{"compound": "Sr2LaRuO6", "space_group": "R-3", "method": "PBE0@PBE", "calculated band gap [eV]": 3.06}